Simulation summary

Q: What does HSE06 give for tetragonal Sc-Ti-Pd-Al compound ScTiPd4Al2 (P4/mmm, #123)?
A: The bulk modulus is 152 GPa.

Task: estimate the PBEsol result for monoclinic GeSi2 (C2/m, #12).
Answer: volume 20.9 Å³/atom

Task: estimate the LDA (VWN) result for trigonal niobium platinum sulfide (NbPt3S8) (P-3m1, #164).
Answer: density of states within about 0.4 eV of the Fermi level 0.328 states/eV per atom

Task: estimate the r2SCAN result for tetragonal copper indium aluminum selenide (Cu2InAlSe4) (I-4, #82) (ε_biax = +1.5% in the (001) plane).
Answer: volume 23.3 Å³/atom

Q: What does HSE06 give for orthorhombic La-In compound La3In2 (Immm, #71) ((010)-plane biaxial strain: -3.6%, cell clamped out of plane)?
A: The lowest optical phonon at the zone centre (negative if imaginary) is -34.06 cm⁻¹.

Q: What does LDA (VWN) give for monoclinic rubidium potassium thallium iodide (Rb2KTlI4) (P2/m, #10) (uniaxial strain ∥ [100]: +2.4%)?
A: The calculated band gap is 3.26 eV.

Task: estimate the r2SCAN result for La4Ti3O12 (R-3) (+2.4% biaxial strain in the (11-20) plane) (remark: without LO-TO splitting).
Answer: top optical phonon 733 cm-1

Q: What does SCAN+rVV10 give for orthorhombic molybdenum trisulphide (Imma, #74)?
A: The density of states within about 0.4 eV of the Fermi level is 0.605 states/eV per atom.